Within DFT-PBEsol, Cd₇S₅SeTe (space group R3m) is found to have a volume of 26.6 Å³/atom. Fe₅GaV₄ (space group P4/mmm) was studied in WC, where its formation energy equals -0.22 eV/atom.